DFT results

1. melt-quenched amorphous InGaZnO4 (quench rate 270 K/ps), O atom (bonded to 2 Ga and 1 Zn; 3.09 Å from the defect) at interstitial H (charge +1; as a hydroxyl; nearest metals Zn at 2.3 Å, Zn at 2.4 Å, Ga at 2.5 Å, Ga at 2.8 Å and In at 3.2 Å): r²SCAN (remark: not checked against measurements; a learned potential made the glass; without the cell's charged background, about 0.2 eV higher per unit of positive charge; with the core hole its sign may differ) initial-state contribution to the O 1s binding energy shift from the average over O atoms in the defect-free film 0.33 eV, change in the atom's initial-state O 1s binding energy on introducing the defect -0.12 eV
2. gaseous BMe(NMe2), name: (dimethylamido)(methyl)boron: binary-encounter-Bethe (BEB) theory on Hartree-Fock orbitals with an ωB97M-V threshold (remark: not checked against measurements) ⟨σ_ion v⟩ for Maxwellian electrons at kT_e = 2 eV 7e-16 m³/s, ⟨σ_ion v⟩ for Maxwellian electrons at kT_e = 3 eV 3.7e-15 m³/s, ⟨σ_ion v⟩ for Maxwellian electrons at kT_e = 5 eV 1.9e-14 m³/s, ⟨σ_ion v⟩ for Maxwellian electrons at kT_e = 10 eV 8.9e-14 m³/s
3. Y,Nb-codoped polar orthorhombic Hf0.5Zr0.5O2 (Pca2₁) with 12.5% Y and 12.5% Nb on the cation sites, stress-free, one quasi-random Hf12Zr12Y4Nb4O64 cell: r2SCAN+rVV10 mean Bader charge on Y atoms 2.25 e, mean Bader charge on Hf atoms 2.73 e, mean Bader charge on Zr atoms 2.69 e, mean Bader charge on Nb atoms 2.87 e, mean Bader charge on O atoms -1.34 e
4. *NHNH → *NHN + *H over Mo(321): rev-vdW-DF2 N–H distance in the transition state, breaking bond 1.31 Å, rigid-slab imaginary frequency at the first-order saddle point, given as a positive number 1121 1/cm, net atomic Bader charges summed over the adsorbate in the transition state -1.28 e, zero-point energy correction to the forward activation energy -0.19 eV
5. gas-phase ion-pair formation e⁻ + MeOH → CH2OH⁺ + H⁻ + e⁻, parent molecule: methanol: PBE0-D3(BJ)//ωB97X-D3(BJ) (remark: not checked against measurements) E_th (thermochemical, 0 K) 10.98 eV
6. amorphous In-Ga oxide (In:Ga = 1:1), O atom (bonded to 1 In and 2 Ga; 2.92 Å from the defect) at interstitial H (charge -1; as a hydroxyl; nearest metals Ga at 2.4 Å, In at 2.6 Å, Ga at 2.9 Å, Ga at 3.0 Å and Ga at 3.1 Å): HSE06 on r2SCAN geometries (remark: such values missed their lab check; a learned potential made the glass; metals trap two of the electrons, and in HSE06 such forms are almost never as stable as charge +1; includes a lasting rearrangement of the glass) electric quadrupole coupling constant C_Q of the O-17 nucleus 5.97 MHz
7. gas-phase dissociative ionization e⁻ + GeH(OMe)2 → GeH(OMe) + OCH3⁺ (rearranged) + 2 e⁻: ωB97M-V//ωB97X-D3(BJ) (remark: not checked against measurements) E_th (thermochemical, 0 K) 9.20 eV
8. the reaction CO* → C* + O* on Al/Ir-terminated IrAl(110): r2SCAN+rVV10//rev-vdW-DF2 (remark: the same calculation in rev-vdW-DF2 missed its lab check) E_a from the adsorbed reactant 3.00 eV, E_a,app (from the gas-phase reactant) 0.58 eV
9. vanadium trialuminide (I4/mmm), missing aluminum atom, D022 structure: GGA-PBEsol (remark: the same calculation in r2SCAN missed its lab check on diffusion in compounds) activation energy for migration within the ab plane 0.66 eV, E_a for diffusion in the a–b plane, formation energy included, stoichiometric material at 300 °C 2.49 eV, basal-plane migration barrier relative to the lowest metastable state on the path 0.46 eV, migration barrier along c 1.10 eV, c-axis diffusion activation energy Q, E_f + E_m, stoichiometric composition at 300 °C 2.93 eV
10. isolated neutral In–I atom pair, lowest electronic state found, head-on collision, by centre-of-mass energy: scalar-relativistic PBE0 (remark: not checked against measurements) distance of closest approach at 1000 eV 0.735 Å, distance of closest approach at 3000 eV 0.530 Å
11. clean (0001) facet of Ru, reaction Mo(MeCp)(CO)2(NO) → Mo(MeCp)(CO)2* + NO* (Mo(MeCp)(CO)2(NO) = dicarbonyl(methylcyclopentadienyl)(nitrosyl)molybdenum), 1.01 nm² cell: r2SCAN+rVV10 q_B(reacting Ru, TS) from Bader charge analysis 0.23 e, q_B(reacting Mo, TS) from Bader charge analysis 1.35 e, q_B(reacting N, TS) from Bader charge analysis -0.42 e
12. a-In–Ga–Zn–O with cation ratio In:Ga:Zn = 2:2:1, O atom (bonded to 3 In and 1 Ga; 2.52 Å from the defect) at interstitial H (charge +1; as a hydroxyl; nearest metals In at 2.5 Å, In at 2.7 Å, In at 2.7 Å, In at 2.7 Å and Zn at 2.7 Å): HSE06 on r2SCAN geometries (remark: such values missed their lab check; a learned potential made the glass; includes a lasting rearrangement of the glass; the sign means little, as η is near 1) electric quadrupole coupling constant C_Q of the O-17 nucleus 1.74 MHz
13. Mo(CO)5(ads) → Mo(CO)4(ads) + CO(ads) on hexagonal MoSi2(10-11) (Si termination): harmonic transition-state theory on RPBE//rev-vdW-DF2 300 °C reverse rate constant per site at unit coverages, log10(k/s⁻¹) 0.2
14. clean (111) facet of Cu, reaction MoCp2H2 → C10H11Mo* + H* (by C-H scission; MoCp2H2 = bis(cyclopentadienyl)dihydridomolybdenum), 0.88 nm² cell: RPBE//r2SCAN+rVV10 (remark: r2SCAN+rVV10 missed its lab check on barriers) activation energy from the adsorbed state 1.14 eV, transition-state energy relative to the separated reactants 1.52 eV
15. amorphous Al2O3 with F (rearranged, 1.8 O replaced per nm², 2 F added per O removed), reaction O(surface) + F2(g) → 2 F(surface) + 1/2 O2(g), 1.11 nm² cell: HSE06//r2SCAN+rVV10 (remark: not checked against measurements; a rebuilt layer, which a real surface needn't reach; one patch of a glass that a learned potential made) average reaction energy from zero to this coverage -4.62 eV
16. an O vacancy in amorphous In-Ga-Zn oxide (In:Ga:Zn = 3:2:1), 174-atom sample no. 7, Fermi level at the conduction band minimum, against ½O2: DD-PBE0 (remark: a learned potential made the glass; not checked against measurements) E_f at the most stable site (q = +2) 2.99 eV, E_f at the most stable site (q = 0) 2.49 eV
17. the gas-phase reaction AlH2(NMe2) → AlH3 + MeN=CH2: r2SCAN-D4//PBE0-D3(BJ) (remark: not checked against measurements) reaction enthalpy at 298 K 198.3 kJ mol⁻¹
18. Si(100)-(2×1), with one NH2 and one H on each dimer, and every NH2 on the same side of the row, reaction N-H* + Zr(NMe2)4 → N-Zr(NMe2)3* + HNMe2 (first ligand exchange), 1.18 nm² cell: transition-state theory on r2SCAN+rVV10 (remark: this method missed its lab check on barriers) log10 of the first-order rate constant in s⁻¹ for barrier crossing from the adsorbed state at 100 °C 7.2, log10 of the first-order rate constant in s⁻¹ for barrier crossing from the adsorbed state at 200 °C 8.1, log10 of the first-order rate constant in s⁻¹ for barrier crossing from the adsorbed state at 300 °C 8.7, log10 of the first-order rate constant in s⁻¹ for barrier crossing from the adsorbed state at 400 °C 9.1
19. gas-phase DEA reaction TiCl3Br + e⁻ → TiCl3 + Br⁻: r2SCAN-D4//ωB97X-D3(BJ) (remark: not checked against measurements) E_th (thermochemical, 0 K) 0.19 eV
20. isolated Li atom on a suspended pristine 1T-ZrS2 monolayer: rev-vdW-DF2 on r2SCAN+rVV10 geometries (remark: not checked against measurements; may not be converged) cross-layer diffusion barrier starting at the landing site 3.38 eV
21. indium zinc oxide (amorphous, 1 In per 3 Zn), Zn atom (bonded to 4 O; 2.77 Å from the defect) at an O vacancy holding one H (charge +1; as H on metal; the missing O was bonded to 2 In and 2 Zn; nearest metals Zn at 1.8 Å, Zn at 2.3 Å, In at 2.5 Å, In at 2.6 Å and Zn at 2.8 Å): r²SCAN (remark: such values missed their lab check; a learned potential made the glass; the sign means little, as η is near 1) nuclear quadrupole coupling constant C_Q of ⁶⁷Zn -22.0 MHz, quadrupole asymmetry parameter η 0.92
22. Ga in place of one W atom in the top plane of the W(100) surface: r2SCAN+rVV10 on rescaled rev-vdW-DF2 geometries (remark: the same calculation in rev-vdW-DF2 missed its lab check on pure metals) formation energy of substitutional Ga at the W site relative to GaH3(g) − 3/2 H2(g) and W(s) -2.92 eV, solute segregation energy (zero at the corresponding site 4.6 Å deep, negative where this site is more stable) -2.43 eV
23. reaction Al(Cp)* → Al* + (Cp)* on Al-terminated θ-CuAl2(001) precovered with 10.9 Al per nm², 1.46 nm² cell: harmonic transition-state theory on r2SCAN+rVV10//rev-vdW-DF2 (remark: the same calculation in rev-vdW-DF2 missed its lab check on clean surfaces' barriers; an adsorbed state may be short-lived) 300 °C reverse rate constant per site at unit coverages, log10(k/s⁻¹) 5.3
24. breaking of the Ge-Si bond in a cluster model of SiGe, Ge(SiH3)(OH)2-SiH3, on reaction with HF in the aqueous phase, 3 further explicit waters, etchant at 1 mol/L, associative path: LC-ωPBE-D3(BJ)/SMD//B3LYP-D4 (remark: this method missed its lab check; in ωB97M-V/SMD it lies below a neighboring minimum, so is no barrier from that side) ΔG(separated reactants → TS1) for Ge-F formation with 2 H transfers at 25 °C 43.4 kJ mol⁻¹, relative free energy of TS3 (2 H transfers, 25 °C, isolated reactants = 0) 148.1 kJ mol⁻¹
25. CHCHCCHCH* → CHCHCCH* + CH* on Co/Si-terminated CoSi2(110): harmonic transition-state theory on RPBE//rev-vdW-DF2 log10(k_f/s⁻¹) at 200 °C -6.2, log10(k_f/s⁻¹) at 300 °C -2.9, log10(k_f/s⁻¹) at 400 °C -0.5, 300 °C reverse rate constant per site at unit coverages, log10(k/s⁻¹) 3.2
26. TiI4 + SiH3 → TiI3 + SiH3I reaction with all species adsorbed on Si-terminated TiSi2(111) in the C54 structure: harmonic transition-state theory on rev-vdW-DF2 (remark: this method missed its lab check on barriers) lg(k_f/s⁻¹) at 200 °C, site-normalised, unit coverages 7.3, lg(k_f/s⁻¹) at 300 °C, site-normalised, unit coverages 8.1, lg(k_f/s⁻¹) at 400 °C, site-normalised, unit coverages 8.7
27. an adlayer of atomic I on Al/Ni-terminated NiAl(110), 0.94 nm² cell: rev-vdW-DF2 (remark: not checked against measurements) ΔE_f per adsorbate at 1.1 nm^-2 vs. I2(g), mean -1.62 eV, ΔE_f per adsorbate at 2.1 nm^-2 vs. I2(g), mean -1.64 eV, ΔE_f per adsorbate at 3.2 nm^-2 vs. I2(g), mean -1.64 eV, ΔE_f per adsorbate at 4.3 nm^-2 vs. I2(g), mean -1.66 eV, ΔE_f per adsorbate at 5.3 nm^-2 vs. I2(g), mean -1.57 eV, ΔE_f per adsorbate at 6.4 nm^-2 vs. I2(g), mean -1.54 eV
28. initially clean monoclinic HfO2(-111) with 10.7 HBr per nm² adsorbed, 1.31 nm² cell: r2SCAN+rVV10 (remark: a rebuilt layer, which a real surface needn't reach) mean QTAIM (Bader) atomic charge of added H bonded to 1 O 0.63 e, average H-O distance for added H with 1 bonded O neighbors 1.002 Å
29. rutile-type TiO2 with 1 Ge substituted for Ti per 8 formula units, (110) film at -2% biaxial strain, space group C2/m: LDA (remark: not checked against measurements; for one orientation of the dopants) elastic strain energy relative to the stress-free state 48.0 meV per formula unit, mean of the two in-plane principal stresses (tension taken as positive) -13.2 GPa
30. methylated amorphous SiO2 (a model of SiOCH), with 2.8 Si-CH3 and 1.4 OH per nm², bis(cyclopentadienyl)cobalt adsorbed on a full inhibitor layer of acetic acid (bound by AcOH + OH* → C2H3O2* + H2O; 0.7 per nm²), 1.45 nm² cell, gas at 10 Pa: transition-state theory on HSE06-D3(BJ)//r2SCAN+rVV10 (remark: not checked against measurements; one patch of a glass that a learned potential made; the slab may have a lower form; with estimated vibrations) log10 of the fractional coverage of physisorbed or chemisorbed intact molecules in equilibrium with the gas at 250 °C, not counting reactions -7.0
31. bare bixbyite In2O3(111), reaction In(acac)3* + 3 H* (on O) → In vacancy holding 3 H + In(acac)3(g) at a top In atom (originally bonded to 5 O), 1.78 nm² cell: RPBE//r2SCAN+rVV10 (remark: not checked against measurements; a state may be metastable; crowded by its periodic images) desorption energy of the etching product -0.73 eV
32. gaseous Si(CF3)F, name: fluoro(trifluoromethyl)silicon: binary-encounter-Bethe (BEB) theory on Hartree-Fock orbitals with an ωB97M-V threshold (remark: not checked against measurements) ⟨σ_ion v⟩ for Maxwellian electrons at kT_e = 2 eV 1.1e-16 m³/s, ⟨σ_ion v⟩ for Maxwellian electrons at kT_e = 3 eV 8.6e-16 m³/s, ⟨σ_ion v⟩ for Maxwellian electrons at kT_e = 5 eV 6e-15 m³/s, ⟨σ_ion v⟩ for Maxwellian electrons at kT_e = 10 eV 3.7e-14 m³/s